| crystal | case | theory | remark | electric quadrupole interaction constant C_Q(⁶⁷Zn) [MHz] |
|---|---|---|---|---|
| a-InGaZnO₄ obtained at a quenching rate of 3 K ps⁻¹ | Zn atom (bonded to 4 O; 3.72 Å from the defect) at interstitial H (charge -1; as a hydroxyl; nearest metals Ga at 2.5 Å, Zn at 2.5 Å, In at 2.6 Å, In at 2.6 Å and Zn at 3.3 Å) | HSE06 on r2SCAN geometries | such values missed their lab check; a learned potential made the glass; it may ionize in a larger cell; metals trap two of the electrons, and in HSE06 such forms are almost never as stable as charge +1 | 16.5 |